First-principles data

BiTi(PO4)3 (#148) was studied in r2SCAN+U+rVV10, where its energy of formation equals -2.3 eV/atom.
Sr16Ti6IrTaO32 (#123) was studied in r2SCANh, where its calculated band gap with spin-orbit coupling equals 1.31 eV, its density equals 5.59 g/cm³ and its energy above competing phases equals -4 meV/atom.
Within r2SCAN+rVV10, the Ag-Bi compound AgBi (#51) (no spin) is found to have an energy of formation of 0.1 eV/atom.
BeS2O7 (#113) was studied in r2SCAN+rVV10, where its volume equals 12 Å³/atom.
Within r2SCAN, the (012) surface of LuY2CuO6 (P-1) is found to have a surface energy of 1.2 J/m2.
Within r2SCAN, Hf4Ti3In2PbB6N2 (P3m1) is found to have an energy of formation of -1.0 eV/atom.
The (0001) surface of In3W4Se11 (indium tungsten selenide) (#150) was studied in r2SCAN+rVV10, where its surface energy equals 0.2 J/m2.
RbIn9As8Te2 (#115) was studied in r2SCAN+rVV10, where its shear modulus equals 23 GPa and its Young's modulus equals 59 GPa.
The (20-21) surface of CaTe (calcium telluride) (#194) was studied in r2SCAN+rVV10, where its surface energy equals 0.7 J/m2.
Within r2SCAN, from the Fermi surface, HfTaCuAl3 (R3m) is found to have a mean plasma frequency of 2.75 eV.
Co8Ir15Zn9 (P3m1) was studied in r2SCAN (remark: the magnetic order is undecided), where its largest atomic moment equals 2.18 μB, its magnetisation equals 0.63 T, its size of the spin polarisation at Fermi level equals 14 % and its lead of parallel spins over the best other order equals 3 meV per magnetic atom.
InCrS2 (indium chromium sulfide) (#13) was studied in r2SCAN, where its density equals 4.71 g/cm³, its energy above competing phases equals 44 meV/atom, its cohesive energy equals 3.73 eV/atom and its states at Fermi level equals 0.04 per eV per atom.
Within r2SCAN+rVV10, a neutral S-site vacancy (V_S) in ScSbS3 (#148) is found to have a change of the net moment by a vacancy of 0.00 μB.
SnCN2 (#8) was studied in r2SCAN+rVV10, where its calculated band gap equals 0.9 eV.
MgCr3N4 (magnesium chromium nitride) (#221) was studied in r2SCAN, where its net moment equals 0.0 μB/atom.
Within HSE06+D3, ScAlP2 (scandium aluminum phosphide) (#122) is found to have an energy of formation of -0.8 eV/atom.
OsBr3 (osmium bromide) (#193) was studied in r2SCAN+D3, where its binding energy of chains equals 164 meV/Å and its binding energy of chains without the dispersion term equals 44 meV/Å.
Within HSE06+D3, BaSrZnGaPO3 (#129) is found to have a calculated band gap of 1.8 eV.
MgZnTeSe (P3m1) was studied in HSE06, where its calculated least direct gap equals 2.15 eV, its calculated band gap with spin-orbit coupling equals 1.85 eV, its density equals 4.43 g/cm³ and its energy above competing phases equals 14 meV/atom.
Within HSE06, Ba7Cu8PdSi16O48 (#8) is found to have a density of 4.17 g/cm³ and an energy above competing phases of 27 meV/atom.
Ru7RhGe12 (ruthenium rhodium germanide) (#18) was studied in r2SCAN, where its bulk modulus equals 179 GPa.
A neutral Ga-site vacancy (V_Ga) in Hf-Au-Ga compound HfAuGa (#187) (Ga-rich) was studied in r2SCAN, where its defect formation energy equals 2.3 eV.
Within r2SCAN, Y3ScS6 (yttrium scandium sulfide) (#206) is found to have an electronic permittivity by r2SCAN of 5.77.
The (110) surface of L10 FePd (#123) was studied in r2SCAN, where its surface energy equals 1.9 J/m2.
Within r2SCAN, Gd2Ge2O7 (#92) is found to have a bulk modulus of 142 GPa.
Ni6VO8 (nickel vanadium oxide) (#225) was studied in r2SCAN+U, where its shear modulus equals 86 GPa and its Young's modulus equals 223 GPa.
CaO2 (calcium oxide) (#15) was studied in HSE06, where its calculated least direct gap equals 5.51 eV, its density equals 3.22 g/cm³ and its energy above competing phases equals 19 meV/atom. When CaO2 (I4/mmm) is measured, the density is 3.23 g/cm³.
Pt5Cd2AlSi7 (platinum cadmium aluminum silicide) (#44) was studied in r2SCAN, where its volume equals 17 Å³/atom.
Within r2SCAN+D4, chalcostibite CuSbS2 (Pnma) is found to have a shear modulus of 31 GPa and a Young's modulus of 77 GPa.
TcPt3 (R-3m) was studied in r2SCAN, where its net moment equals 0.0 μB/atom.
Within r2SCAN, Na2Lu4Si9ON16 (Cm) is found to have a bulk modulus of 181 GPa.
Within r2SCAN, Hf8Si8PSe3S4 (#99) is found to have a net moment of 0.0 μB/atom.